Compound, Space group, Method, Remark, E_form [eV atom⁻¹]
PtMoSe4, P-6m2, DFT-r2SCAN, doubtful: it includes the strain energy of another functional's geometry, -0.29